formula  symmetry  system  theory  ⟨d_NN⟩ [Å]  shortest Ba–neighbor distance in the first coordination shell [Å]  distance from Ba to its farthest first-shell neighbor [Å]
cubic BaTiO3  Pm-3m  +3% biaxial strain in the (001) plane, other dimensions held  GGA-PBE  2.209  2.886  2.928